{"formula": "lanthanum titanium oxynitride(103) slab", "sg": "I2₁2₁2₁", "xc": "r2SCAN", "surface energy [J/m²]": 1.36}
{"formula": "Ta₅W(310) slab", "sg": "C2/m", "xc": "r2SCAN", "surface energy [J/m²]": 2.72}